TiZrHfY (space group Cm) was studied in DFT (PBE), where its average distance from Zr to its 12 nearest neighbors equals 3.233 Å and its average distance from Ti to its 12 nearest neighbors equals 3.214 Å.